Computed values

tetragonal Al2ScN3 in I-4m2, no. 119 by GAM => single-crystal elastic constant C33 237.6 GPa, single-crystal elastic constant C44 60.83 GPa, Hill-averaged Poisson ratio 0.318, longitudinal sound speed in the polycrystalline material 8.800 km/s, transverse wave speed cT in a polycrystalline solid 4.542 km/s, Debye temperature ΘD from the average sound velocity 662.8 K
tetragonal InZnBa2 in P4/mmm, no. 123 by HSE06 => calculated energy gap 0.00 eV
monoclinic Zn2SrCs2SeS3 in Cm, no. 8 by r²SCAN => mean atomic volume 29.0 Å^3/atom
monoclinic Nb3TaS8 in C2/m, no. 12 by rVV10 => bulk modulus B 47 GPa